DFT results

According to r²SCAN+rVV10, the band of the Si-Si stretch of SiH2 bonded to Cl and Si (mixed with the motion of the slab's own bonds; one mode per cell) at the reacting site after the step SiH3Cl(g) → SiH2Cl* + H* (at the two atoms of one dimer (bare Si and bare Si)) on clean 2×1-reconstructed Si(001) surface (in-plane cell area of 2.4 nm²) (remark: the product may have lower forms) has an average bond length for the stretching mode of 2.333 angstrom, a bond-parallel Cartesian force constant k∥ between the two bonded atoms of 9.3 eV/Å² and a contribution of the assigned motion to the band of 54 %. According to DFT-PBEsol, the band of the Si-O stretch of OH bonded to Si (mixed with the bend of OH bonded to Si; motion of the slab's own bonds; one mode per cell) at the reacting site after the step O-H* + SiH2I2 → O-SiH2I* + HI on amorphous SiO2 with 4.1 OH per nm² (1.5 nm² cell) (remark: one small patch, and a learned potential made the glass; the product may have lower forms) has an average bond length for the stretching mode of 1.639 angstrom. According to r²SCAN+rVV10, the band of the Al-N stretch of NH2 bonded to Al and Mo (mixed with the rock of NH2 bonded to Al and Mo; wag of NH2 bonded to Al; one mode per cell) at the reacting site after the step N-H* + MoO2Cl2 → N-MoO2Cl* + HCl on AlN(10-10) with NH₂ and H coadsorbed one per site on all first-layer Al and N atoms respectively (in-plane cell area of 0.9 nm²) (remark: the product may have lower forms) has an average bond length for the stretching mode of 1.901 angstrom, a bond-parallel Cartesian force constant k∥ between the two bonded atoms of 10.2 eV/Å² and a contribution of the assigned motion to the band of 29 %. At the r²SCAN+rVV10 level, the band of the O-H stretch of OH bonded to two Al (one mode per cell) at the reacting site after the step O-H* + SiH3(NSi2H6) → O-SiH3* + disilazane on hydroxylated α-Al₂O₃(0001) with a bridging OH density of 15.3 nm⁻² (in-plane cell area of 1.4 nm²) (remark: the product may have lower forms) shows an average bond length for the stretching mode of 0.960 angstrom and a bond-parallel Cartesian force constant k∥ between the two bonded atoms of 48.7 eV/Å². According to rev-vdW-DF2, the band of the Mo-C stretch of C bonded to Mo and O (the higher in wavenumber of 2 such; one mode per cell) at the reacting site after the step Mo(CO)6 → Mo(CO)5* + CO on β-Si3N4(0001) with 6.0 NH2 and 6.0 NH per nm² (1.5 nm² cell) (remark: the product may have lower forms) has an average bond length for the stretching mode of 1.981 angstrom. At the rev-vdW-DF2 level, the band of the N-H stretch of weakly hydrogen-bonded NH bonded to three Ga (6 modes per cell) on GaN(10-10) with OH and H coadsorbed one per site on all first-layer Ga and N atoms respectively (in-plane cell area of 1.0 nm²) shows an average bond length for the stretching mode of 1.037 angstrom. At the r²SCAN+rVV10 level, the band of the symmetric W-F stretch of F bonded to W (mixed with the bend of OH bonded to two Hf; one mode per cell) at the reacting site after the step O-H* + WF6 → O-WF5* + HF on hydroxylated monoclinic HfO2(-111), with 2.3 terminal OH and 2.3 bridging OH per nm² (1.3 nm² cell) (remark: the product may have lower forms) shows an average bond length for the stretching mode of 1.848 angstrom, a bond-parallel Cartesian force constant k∥ between the two bonded atoms of 27.2 eV/Å² and a contribution of the assigned motion to the band of 74 %. According to r²SCAN+rVV10, the band of the symmetric N-C stretch of CH3 bonded to N (mixed with the rock of CH3 bonded to N; 4 modes per cell) at the reacting site after the step Hf(NMe2)4 → Hf(NMe2)3* + NMe2* on clean Ru(0001) (in-plane cell area of 1.0 nm²) (remark: the product may have lower forms) has an average bond length for the stretching mode of 1.459 angstrom, a bond-parallel Cartesian force constant k∥ between the two bonded atoms of 18.7 eV/Å² and a contribution of the assigned motion to the band of 57 %. According to r²SCAN+rVV10, the band of the antisymmetric N-C stretch of CH3 bonded to N (mixed with the skeletal bend at Hf bonded to three N and Si; rock of CH3 bonded to N; 3 modes per cell) at the reacting site after the step Si-H* + Hf(NMe2)4 → Si-Hf(NMe2)3* + HNMe2 on Si0.5Ge0.5(100)-(2×1), with one H on each dimer atom (1.2 nm² cell) (remark: one random arrangement of the alloy; the product may have lower forms) has an average bond length for the stretching mode of 1.447 angstrom, a bond-parallel Cartesian force constant k∥ between the two bonded atoms of 20.6 eV/Å² and a contribution of the assigned motion to the band of 56 %. At the DFT-PBEsol level, the band of the O-H stretch of weakly hydrogen-bonded OH bonded to three La (one mode per cell) on hydroxylated h-La₂O₃(0001) slab carrying 10.0 OH groups per nm² (in-plane cell area of 1.2 nm²) (remark: one of several forms of this termination) shows an average bond length for the stretching mode of 0.983 angstrom. According to DFT-PBEsol, the band of the C-C stretch of CH3 bonded to C (mixed with the N-C stretch of CH3 bonded to N; the higher in wavenumber of 2 such; one mode per cell) at the reacting site after the step O-H* + Hf(NEtMe)4 → O-Hf(NEtMe)3* + HNEtMe on Ge(100)-(2×1), with one OH and one H on each dimer, and every OH on the same side of the row (1.3 nm² cell) (remark: the product may have lower forms) has an average bond length for the stretching mode of 1.514 angstrom.